First-principles data

1. In2PN [P4/mmm]: PBE average DOS within approximately ±0.2 eV of the Fermi level 0.425 states/eV per atom, Fermi-surface average of v$_F$ 4.683 10⁵ m/s